sulvanite-type Cu3NbS4 was studied in HSE06 with spin-orbit coupling, where its linear coefficient of the conduction edge's spin splitting in HSE06 equals 0.07 eV Å, its share of Rashba's pattern in the conduction edge's spins in HSE06 equals 0.00 %, its share of the conduction edge's spins on one axis in HSE06 equals 50 %, its overall share of the conduction edge's spins on one axis in HSE06 equals 33 %, its valley splitting of the valence edge in HSE06 equals 0.000 meV and its excess of the least direct gap over the band gap with spin-orbit coupling in HSE06 equals 0.54 eV.